At the HSE06 level, Rb₂SiS₃ (C2/m) shows a highest principal lattice thermal conductivity at 300 K from the Peierls–Boltzmann equation with the HSE06 hybrid functional of 0.53 W/mK.
At the HSE06+D3 level, SrPbO₂ (P2₁/m) (temperature: 300) shows a highest principal lattice thermal conductivity at 300 K from the Peierls–Boltzmann equation with the HSE06 hybrid functional of 8.21 W/mK, an average lattice thermal conductivity without isotope scattering at 300 K from the Boltzmann transport equation using HSE06 of 4.55 W/mK, a four-phonon scattering fraction for heat-carrying phonons at 300 K (BTE, HSE06) of 5.0 %, a phonon mean free path at 50% cumulative lattice thermal conductivity at 300 K (BTE, HSE06) of 22.6 nm, a phonon thermal conductivity along a at 300 K from the BTE with HSE06 force constants of 3.99 W/mK and a κ_lat along the b axis at 300 K from the phonon Boltzmann equation in HSE06 of 8.21 W/mK.